{"formula": "SiO₂/Si(110) stack", "case": "added P atom (bonded to 3 O at 1.59 to 1.64 Å; 4.3 Å into the amorphous SiO2 from the interface) at a Si dangling bond (backed by three O) with P in place of the Si (charge 0; 4.3 Å into the amorphous SiO2 from the interface) in a stack", "xc": "HSE06 ΔSCF", "remark": "atoms' shifts narrowly missed their lab check; one small model of the interface", "core-level P 2p3/2 binding energy (from the valence band maximum of Si, calibrated to one measured line) [eV]": 132.71}
{"formula": "bare MgO(100) surface", "case": "surface Mg atom (bonded to 5 O, and to N of the adsorbate; 0.1 Å above the adsorbate-free surface's top heavy atom) beside intact adsorbed SiH3(NMe2), adsorbed at an areal density of 0.71/nm²", "xc": "r²SCAN ΔSCF on r²SCAN+rVV10 geometries", "remark": "its lab check passed, but had no case like this; its calibration, in a metal, may not carry over", "core-level Mg 2p3/2 binding energy (from the vacuum level of the adsorbate-free surface, calibrated to one measured line) [eV]": 53.77}
{"formula": "Si(100)-(2×1), with one F on each dimer atom", "case": "etch step (*Si)2(*SiF)SiF + Br(g) → (*Si)2SiBrF + *SiF• (Br• breaking the Si-Si dimer bond), 1.18 nm² cell", "xc": "RPBE//r²SCAN+rVV10", "remark": "not checked against measurements; without the halogen atom's spin-orbit coupling", "reaction energy (from the separated reactants to the product) [eV]": -1.10}
{"formula": "monoclinic hafnia", "sg": "P2₁/c", "case": "Cr_{Hf}, defect charge -1, spin magnetic moment 3 μB", "xc": "hybrid DFT (HSE06)", "distance from Cr to O (the 7th nearest O) [Å]": 2.72, "stretching force constant between Cr and O (the 7th nearest O) [eV/Å²]": -1.4}
{"formula": "zincblende gallium antimonide", "case": "Na_{Ga}, relaxed off-site Na, interstitial–vacancy-like configuration, defect charge -2", "xc": "DFT (r2SCAN)", "displacement of Na from the lattice site [Å]": 2.30}
{"formula": "HfO₂/SiO₂/strained-Si₀.₇₅Ge₀.₂₅(001) stack (Si in-plane lattice parameter)", "case": "added S atom (bonded to 2 Si at 2.11 Å with an angle of 101°; 0.6 Å into the amorphous SiO2 from the Si0.75Ge0.25/SiO2 interface at the channel's lower face) at a Si dangling bond (backed by two Ge and one Si) with added S (charge -1; 0.2 Å into the Si0.75Ge0.25 from the Si0.75Ge0.25/SiO2 interface at the channel's lower face) in a stack", "xc": "hybrid DFT (HSE06)", "remark": "one small model of the interface; the alloy is an ordered stand-in", "intrinsic-atomic-orbital (IAO) charge of S (ground state) [e]": -0.41}
{"formula": "bare Ge(100) in the p(2×2) buckled-dimer reconstruction", "case": "C atom (in C2H5; bonded to 2 H and C, and to Ge of the surface) of reacted AlEt3 (split into C4H10Al (on Ge) and C2H5 (on Ge)), adsorbed at an areal density of 0.78/nm²", "xc": "HSE06 ΔSCF on r²SCAN+rVV10 geometries", "remark": "its lab check passed, but had no case like this; other products may be lower", "core-level C 1s binding energy (from the vacuum level of the adsorbate-free surface, calibrated to one measured line) [eV]": 288.63}
{"formula": "gaseous GeMe3(NCO)", "case": "name: (isocyanato)trimethylgermane", "xc": "binary-encounter-Bethe (BEB) theory on G0W0 levels//ωB97X-D3(BJ)", "remark": "not checked against measurements", "total electron-impact ionization cross section at 100 eV [Å²]": 17.0, "total electron-impact ionization cross section at 200 eV [Å²]": 13.5, "total electron-impact ionization cross section at 500 eV [Å²]": 7.96, "total electron-impact ionization cross section at 1000 eV [Å²]": 4.83}
{"formula": "shorted capacitor of polar (Pca21) Hf0.5Zr0.5O2 (001) on Ti-ended TiN(111) and under Au(111)", "case": "8 cation planes thick, ordered alloy, rock-salt TiN and fcc Au strained to fit the film, abrupt single-domain model, polarization counted from cubic fluorite, polarized toward the top interface", "xc": "PBEsol on r²SCAN+rVV10 geometries", "remark": "not checked against measurements; an electrode reconstructed", "out-of-plane electric field in the film (negative if it opposes the polarization) [MV/cm]": 11.9}
{"formula": "wurtzite gallium nitride", "case": "Ge_{Ga}–Fᵢ, charge +1, spin 1/2, about C1 symmetry, nucleus: F with 1 Ga at 1.87 Å, part of the defect, 2.15 Å from the atom with the most spin", "xc": "r²SCAN on HSE06 geometries", "remark": "this charge is never the stable one", "net spin on the atom (in its Voronoi cell) [electrons]": 0.071}
{"formula": "4H-silicon carbide", "sg": "P6₃mc", "case": "N_{C}–O_{C}, hexagonal and quasi-cubic C sites, net spin 1 μB at charge 0 and 0 μB at charge -1, metastable configuration at charge 0", "xc": "HISS", "remark": "one charge is never the lowest (negative U); it has rearranged away from the named sites; one vibration describes it poorly; from an extrapolated curve; such values missed their lab check", "Huang Rhys factor (charge -1, from the geometry of charge 0)": 30}
{"formula": "gas-phase reaction between Pt(acac)2 and SiCl₄ that forms Pt(acac)Cl and SiCl₃OC(CH₃)(CHC(CH₃)(O))", "case": "acac: acetylacetonate", "xc": "PW6B95-D3(BJ)//ωB97X-D3(BJ)", "remark": "not checked against measurements", "transition-state enthalpy at 298 K (relative to the separated reactants, singlet path, step 1 of 2) [kJ/mol]": 114.8}
{"formula": "monoclinic zirconium dioxide", "sg": "P2₁/c", "case": "Au_{Zr}, total magnetization (μB): 1 for q = -4, 0 for q = -5", "xc": "HISS", "remark": "it has rearranged away from the named sites; one charge is never the lowest (negative U); an unsure charge correction; the host also self-traps holes; such barriers missed their lab check, and real ones can be far lower", "Marcus capture barrier (hole capture at charge -5) [eV]": 2.02}
{"formula": "amorphous Zr₂Al₂O₇ with one added Rh atom", "case": "charge state q = -1, electron chemical potential at midgap, average over the cells' most stable sites", "xc": "PBEsol on r²SCAN geometries", "remark": "not checked against measurements; a learned potential made the glass", "solution energy (against bulk Rh) [eV]": 3.50, "solution energy (against a free Rh atom) [eV]": -3.17}
{"formula": "amorphous ternary oxide containing gallium and zinc in a mole ratio of 2 to 1", "case": "O atom (neighbours Ga at 1.83 Å (which has 4 O), Ga at 1.89 Å (5 O), Zn at 1.94 Å (4 O)), undefected host, quenched structure no. 6, broadening width 1 eV, energies corrected to reproduce the experimental peak in ZnO", "xc": "LAK with a full core hole on r²SCAN geometries", "remark": "such values missed their lab check; a learned potential made the glass", "onset of the O K-edge absorption (where the cross-section reaches 0.25 Mb) [eV]": 532.74, "centroid of the O K-edge absorption (over 528 to 548 eV) [eV]": 538.71, "peak energy of the O K-edge absorption (the only peak) [eV]": 534.4}
{"formula": "bare TiN(100) surface", "case": "O atom (in OS; bonded to S, and to Ti of the surface) of reacted SOCl2 (split into OS (on Ti) and 2 × Cl (on Ti)), adsorbed at an areal density of 0.86/nm²", "xc": "r²SCAN ΔSCF on r²SCAN+rVV10 geometries", "remark": "not checked against measurements; other products may be lower", "core-level O 1s binding-energy shift (relative to O bonded to S in gaseous SOCl2, after adding the adsorbate-free surface's work function) [eV]": -5.89, "initial-state part of the O 1s shift (relative to O bonded to S in gaseous SOCl2, after adding the adsorbate-free surface's work function) [eV]": -2.66, "final-state (screening) part of the O 1s shift (relative to O bonded to S in gaseous SOCl2, after adding the adsorbate-free surface's work function) [eV]": -3.23}
{"formula": "hydroxylated rutile SnO₂(110) with 4.7 terminal and 4.7 bridging OH groups per nm²", "case": "reaction O-H* + InCp → O-In* + CpH (first ligand exchange), in-plane supercell area 1.29 nm²", "xc": "transition-state theory on rev-vdW-DF2//r²SCAN+rVV10", "remark": "r2SCAN+rVV10 missed its lab check on barriers; a higher saddle may lie on the way; sensitive to the slab's thickness; the path was followed in a higher electronic state", "log10 of the rate constant of crossing the barrier in s⁻¹ (from the adsorbed state, 100 °C)": -0.3, "log10 of the rate constant of crossing the barrier in s⁻¹ (from the adsorbed state, 200 °C)": 2.8, "log10 of the rate constant of crossing the barrier in s⁻¹ (from the adsorbed state, 300 °C)": 4.8, "log10 of the rate constant of crossing the barrier in s⁻¹ (from the adsorbed state, 400 °C)": 6.2}
{"formula": "interstitial O near the Al₂O₃/GaN(0001) interface", "case": "5.4 Å into the GaN from interface 2, the N face, (000-1), of GaN against Al2O3, bonded to 4 Ga at charge +2, bonded to 2 Ga + 1 N at charge 0", "xc": "DFT (r2SCAN)", "remark": "one site in one model; includes a wider rearrangement of the stack; the defect moves or rebonds away from this site; the same calculation in HSE06 missed its lab check", "effective correlation energy U (charge +1) [eV]": 0.29}
{"formula": "gaseous SeCl(OtBu)", "case": "name: (tert-butoxo)chloroselenium", "xc": "binary-encounter-Bethe (BEB) theory on Hartree-Fock orbitals with an ωB97M-V threshold", "remark": "this method missed its lab check", "peak total electron-impact ionization cross section [Å²]": 18.3}
{"formula": "Al(111) with 25% of its top-layer atoms replaced by Pd", "xc": "r²SCAN+rVV10", "remark": "the added element's arrangement is assumed", "work function [eV]": 4.14}
{"formula": "6-atom Sn cluster on the bare TaC(100) surface", "case": "most stable structure located, not reacted with the substrate", "xc": "RPBE", "remark": "the same calculation in r2SCAN+rVV10 missed its lab check; a larger cell may hold a lower, longer shape", "binding energy per atom against isolated adatoms (positive if bound) [eV]": 0.03, "energy to detach one atom as an isolated adatom [eV]": -0.01, "binding energy per atom against free atoms (positive if bound) [eV]": 2.89, "energy to split into adsorbed clusters of 4 and 2 atoms [eV]": -0.12, "energy to split into adsorbed clusters of 3 and 3 atoms [eV]": -0.15}
{"formula": "α-cristobalite SiO2(101) with 4.9 single silanols per nm²", "case": "band of the Hf-O stretch of OH bonded to Hf (mixed with the antisymmetric Hf-O stretch of O bonded to two Hf; one mode per cell) at the reacting site after the step Hf-O-H* + HfCl4 → Hf-O-HfCl3* + HCl (earlier: HfCl4 binds at O-H and loses Cl as HCl, then H2O replaces the grafted group's Cl with OH, releasing HCl (three times)), 1.6 nm² cell", "xc": "r²SCAN+rVV10", "remark": "the product may have lower forms; less sure, as it couples to atoms that were held", "share of the named motion in the band [%]": 54}
{"formula": "zincblende gallium arsenide", "sg": "F4̄3m", "case": "Rhᵢ, total magnetization (μB): 1 for q = 0, 0 for q = -1", "xc": "hybrid DFT (HSE06)", "remark": "one vibration describes it poorly; such barriers missed their lab check, and real ones can be far lower", "classical capture barrier from the configuration-coordinate curves (electron capture at charge 0) [eV]": 0.03, "Marcus capture barrier (electron capture at charge 0) [eV]": 0.01}
{"formula": "bare RuAl(110)", "case": "ordered monolayer of the sulfonic acid C6H6O3S (R-SO3H → RSO3* + ½ H2, R = phenyl), 3.99 molecules per nm², 2 per cell", "xc": "optB88-vdW on rev-vdW-DF2 geometries", "remark": "this kind of calculation missed its lab check; r2SCAN+rVV10's magnetism here may be an artefact; such changes were mostly too negative; noisy by about 0.05 eV", "change in work function on coating [eV]": -2.44}